DFT results

* CaF2-type NiSi2, palladium at the nickel position (Pd_Ni): PBEsol (remark: not checked against measurements) triply degenerate eigenvalue of the elastic dipole tensor (> 0 for dilatation of the crystal) 8.5 eV